Calculations on gas-phase ligand exchange between AlH2Cl and SiH4 to form AlH3 and SiH3Cl with ωB97X-D3(BJ) yield a Al-Cl distance (reacting bond in the first reactant) of 2.10 Å, a Al-Cl Mayer bond order (reacting bond in the first reactant) of 1.18, a Hirshfeld charge on the Al in the first reactant of 0.52 e, a Si-H distance (reacting bond in the second reactant) of 1.48 Å, a Si-H Mayer bond order (reacting bond in the second reactant) of 0.96 and a Hirshfeld charge on the Si in the second reactant of 0.29 e.

Calculations on Zn diffusing by the vacancy mechanism in molybdenum monocarbide (MoC) [P-6m2] (on Mo's site, paired with a vacancy of Mo) with r2SCAN yield a Bader charge of Zn (in the lowest state) of 0.52 e, a magnetic moment of Zn (in the lowest state) of 0 μB, a relaxation volume (in the lowest state) of -4.0 Å³, a shortest Zn-C distance (in the lowest state) of 2.21 Å and a shortest Zn-Mo distance (in the lowest state) of 2.78 Å.

Calculations on O-doped 2H-MoS2 (P63/mmc) with 1% of S sites substituted (3.7×10²⁰ cm⁻³) (bulk layered crystal, periodic array of neutral dopants, at the undoped r2SCAN+rVV10 lattice, no spin-orbit coupling) with TASK on r2SCAN+rVV10 geometries (remark: not checked against measurements) yield a number of free carriers per dopant in the host's bands of 0.00.

Calculations on an Ag_i center in GaAl7N8 [Cm] (an ordered alloy, with the pure elements as reservoirs) with HSE06 (remark: a lower state may be missing; not checked against measurements) yield a formation energy with Fermi level in mid gap of 7.57 eV, a most stable charge with Fermi level in mid gap of 1 e, a formation energy with Fermi level at valence band top (charge +2) of 4.54 eV, a formation energy with Fermi level at valence band top (charge +1) of 4.95 eV and a formation energy with Fermi level at valence band top (charge -1) of 13.84 eV.

Calculations on a rearranged form of fluorinated α-Al2O3(1-102), with terminal F and bridging F, after adsorbing 3.3 HF per nm² (1.22 nm² cell) with r2SCAN+rVV10 (remark: a rebuilt layer, which a real surface needn't reach; from a provisional projection) yield a mean F-Al ICOHP (added F bonded to 2 Al) of -5.03 eV and a mean F-Al bond order ICOBI (added F bonded to 2 Al) of 0.36.

With r2SCAN+rVV10//rev-vdW-DF2, we obtain for MoBr4 adsorbate on tetragonal MoSi2(112) (Si termination) precovered with N(CH3)2 at 4.0 nm⁻² (1.24 nm² cell) (remark: the same calculation in rev-vdW-DF2 missed its lab check on clean surfaces; an adsorbed state may be short-lived; it may split as it lands; it binds differently on the clean surface) a change in adsorption energy from the clean surface (positive if weaker) of 2.37 eV.

With PBEsol on r2SCAN+rVV10 geometries, we obtain for a vacuum-separated Hf0.5Zr0.5O2 (001) slab containing 6 cation planes and constructed from the antipolar orthorhombic structure (space group Pbca) (indexed on a 10.0 × 5.2 × 5.1 Å cell, Hf and Zr in alternate planes, with 2 × (O replaced by NH) on each face per 53 Å² cell) (remark: not checked against measurements) a surface energy (mean of both faces, relative to the crystal and free NH3 and H2O at 0 K) of 2.35 J/m², an energy relative to the bulk monoclinic (P21/c) phase and free NH3 and H2O at 0 K of 684.2 meV per cation and an energy of the crystal that it was cut from relative to the bulk monoclinic (P21/c) phase of 41.1 meV per cation.

With PBEsol, we obtain for Ru [Fm-3m] (in tension along [221], other stresses relaxed) (remark: past the first instability in r2SCAN) a true tensile stress (at 17.5% tensile strain) of 41.6 GPa.

Calculations on one He atom in amorphous Y2Si2O7 (at one cell's lowest site, centred 2.56 Å from the nearest atom of the undisturbed glass, closest contact He to O 2.60 Å) with r2SCAN+rVV10 (remark: not checked against measurements; a learned potential made the glass) yield a solution energy (from the free gas, negative if bound) of 0.04 eV and a zero-point correction to the solution energy of 0.04 eV.

Calculations on a C atom (bonded to 3 H and C; C-C 1.53 Å; one of 2 alike) of intact adsorbed AlEt3 on bare W(110) (coverage 0.88 per nm²) with RPBE ΔSCF on r2SCAN+rVV10 geometries (remark: its lab check passed, but had no case like this; at best metastable, as a reacted form is lower) yield a core-level C 1s binding energy (from the Fermi level, calibrated to one measured line) of 284.68 eV.

Calculations on Zn2SnO4 (P4122) with Ti on 6.25% of the Zn sites (1.5×10²¹ cm⁻³) (periodic array of neutral dopants, site beside 6 O, at the undoped r2SCAN lattice, site symmetry 2, no spin-orbit coupling) with HSE06 on r2SCAN geometries (remark: not checked against measurements; unreliable, as the coarse k-mesh may polarize the carriers falsely) yield a magnetic moment per dopant of 1.01 μB, a magnetic moment on Ti of 0.88 μB and a magnetic moment on Ti's neighbors of -0.02 μB.

Calculations on substitutional Y on the Ta site in amorphous TaC (mean over sites) with PBEsol on r2SCAN geometries (remark: not checked against measurements; a learned potential made the glass; some hops differ from the host atom's; sites were chosen for an easy hop of the host's atom) yield a binding energy to a neighbouring Ta vacancy (positive if they attract) of 0.70 eV.

Calculations on H_i in a-In-W-O (In:W = 14:1) (156-atom sample no. 2, Fermi level at the conduction band minimum, against ½H2) with HSE06 (remark: a learned potential made the glass; not checked against measurements) yield a formation energy at the most stable site (charge +1) of -1.12 eV and a formation energy at the most stable site (charge -1, counting only the hydride at -1) of 0.63 eV.

Calculations on the etch step CH3F(g) → CH3 (on 1 O) + F (on 1 W) (CH3F breaking its C-F bond) on bare monoclinic WO3(001) (1.08 nm² cell) with r2SCAN+rVV10 yield a Bader charge of the reacting O atom at the transition state of -0.87 e.

Calculations on a Fe_Y center in cubic yttrium oxide [Ia-3] (on the Y site with 6 O neighbours at a mean 2.28 Å, net spin 4 μB at charge +1 and 5 μB at charge 0) with HSE06 + one-dimensional multiphonon theory (remark: the host also self-traps holes; such values missed their lab check badly, and real capture can be far faster) yield a direct multiphonon capture cross-section at 300 K (hole capture at charge 0) of 1.3e-15 cm², a direct multiphonon capture cross-section at 150 K (hole capture at charge 0) of 2.1e-15 cm², a direct multiphonon capture cross-section at 450 K (hole capture at charge 0) of 9.7e-16 cm², a direct multiphonon capture coefficient at 300 K (hole capture at charge 0) of 9.2e-09 cm³/s and an activation energy of the capture cross-section near 300 K (hole capture at charge 0) of -0.02 eV.

With transition-state theory on HSE06-D3(BJ)//r2SCAN+rVV10, we obtain for the reaction CH3* → CH2* + H* (decomposition of an adsorbed fragment; the group's H moves to a surface C atom that is bonded to its site) at two bonded surface atoms (C-CH3 and bare C) on otherwise H-covered diamond(110) (1.07 nm² cell) (remark: r2SCAN+rVV10 missed its lab check on barriers) a log10 of the rate constant of crossing the barrier in s⁻¹ (700 °C) of 4.9, a log10 of the rate constant of crossing the barrier in s⁻¹ (900 °C) of 6.3 and a log10 of the rate constant of crossing the barrier in s⁻¹ (1100 °C) of 7.3.

Calculations on the 24 Ga atoms in amorphous In-Ga-Zn-O (In:Ga:Zn = 3:2:1) (defect-free, quenched sample 5) with LAK on r2SCAN geometries (remark: such values missed their lab check; a learned potential made the glass) yield a mean size of the quadrupole coupling C_Q of ⁷¹Ga (over all) of 14.5 MHz, a mean size of the quadrupole coupling C_Q of ⁷¹Ga (over the 17 bonded to 4 O) of 13.0 MHz and a mean size of the quadrupole coupling C_Q of ⁷¹Ga (over the 5 bonded to 5 O) of 19.1 MHz.

Calculations on a vacuum-separated ZrO2 (210) slab containing 8 cation planes and constructed from the antipolar orthorhombic structure (space group Pbca) (indexed on a 10.1 × 5.3 × 5.1 Å cell, with 6 H2O taken up on each face per 74 Å² cell) with r2SCAN on r2SCAN+rVV10 geometries (remark: not checked against measurements) yield an energy relative to the bulk monoclinic (P21/c) phase and free H2O at 0 K of -56.6 meV per cation and an energy of the crystal that it was cut from relative to the bulk monoclinic (P21/c) phase of 39.8 meV per cation.

With HSE06, we obtain for Mg on Al's site next to Zr on Al's site in wurtzite AlN [P63mc] (charge -1, spin 1/2, about Cs symmetry) a net spin on all the Al atoms of 0.15 electrons, a net spin on all the Mg atoms of 0.02 electrons, a net spin on all the N atoms of 0.21 electrons and a net spin on all the Zr atoms of 0.62 electrons.

With TASK, we obtain for an O vacancy near an interface of the Hf0.5Zr0.5O2/SiO2/Si(001) stack (2.1 Å into the amorphous SiO2 from interface 2, the first interface of SiO2 with Hf0.5Zr0.5O2, at a site bonded to 2 Si) (remark: one site in one model; one charge is only metastable; includes a wider rearrangement of the stack; not converged with the cell's size; the same calculation in HSE06 missed its lab check) a transition level above valence band of Si (+2/+1) of -0.03 eV and a transition level above valence band of Si (+1/0) of -0.54 eV.

Calculations on a surface Ni atom (bonded to 4 Si, and to Ti of the adsorbate; 0.1 Å below the adsorbate-free surface's top heavy atom) beside intact adsorbed Ti(OMe)4 on bare Pnma-NiSi(010) (shortest cell edge along b) (coverage 0.89 per nm²) with r2SCAN ΔSCF on r2SCAN+rVV10 geometries (remark: its lab check passed, but had no case like this; the thin slab distorts; the surface is metastable, as it has a lower form; partly dissociated, with a bond stretched by over 18%; its calibration, in a metal, may not carry over) yield a core-level Ni 2p3/2 binding energy (from the Fermi level, calibrated to one measured line) of 853.49 eV.

With r2SCAN on HSE06 geometries, we obtain for a Co_Si center in disilicon dinitride oxide (Si2N2O) [Cmc2_1] (charge +1, spin 3, about C1 symmetry, nucleus: N with 2 Si at 1.75 to 1.76 Å and 1 Co at 1.90 Å, 1.9 Å from the atom with the most spin) a quadrupole coupling eQVzz/h of ¹⁴N of 2.02 MHz and a net spin on the atom (in its Voronoi cell) of 0.691 electrons.

With r2SCAN, we obtain for an H atom (of a hydroxyl; nearest O at 0.981 and 1.99 Å; its O has In at 2.19 Å (which has 6 O), In at 2.23 Å (6 O), Ga at 2.24 Å (6 O)) at interstitial H (charge -1; as a hydroxyl; nearest metals Ga at 2.6 Å, In at 2.7 Å, In at 2.7 Å, In at 2.8 Å and Ga at 3.0 Å) in amorphous indium gallium oxide with an atomic In:Ga ratio of 2:1 (remark: such values missed their lab check, which had only other elements; a learned potential made the glass; it may ionize in a larger cell; metals trap two of the electrons, and in HSE06 such forms are almost never as stable as charge +1) a quadrupole coupling C_Q of ²H of 0.249 MHz and a field-gradient asymmetry η of 0.04.

Calculations on the band of the O-H stretch of weakly hydrogen-bonded OH bonded to Si (the higher in wavenumber of 2 such; one mode per cell) at the reacting site before the step O-Hf(C5H5)2Cl* + H2O → O-Hf(C5H5)2(OH)* + HCl (earlier: HfCp2Cl2 binds at O-H and loses Cl as HCl) on α-cristobalite SiO2(101) with 4.9 single silanols per nm² (1.6 nm² cell) with r2SCAN+rVV10 yield a mean length of the stretching bonds of 0.966 Å, a Cartesian force constant between the bond's two atoms (along the bond) of 48.1 eV/Å² and a hydrogen-bond length from H to O of 2.38 Å.